We ran r²SCAN on orthorhombic Cu5IrSc6 (#65) and found that its plasma frequency is 4.24 eV, its rms Fermi velocity is 4.13 ×10⁵ m/s, its resistivity times mean free path is 12.1 ×10⁻¹⁶ Ω m², its lowest plasma frequency is 3.80 eV, its highest plasma frequency is 4.77 eV and its resistivity times mean free path along best axis is 10.1 ×10⁻¹⁶ Ω m².

We ran HSE06 on trigonal Br6PbPrTl (#163) (remark: 4f levels left out) and found that its calculated band gap is 4.21 eV.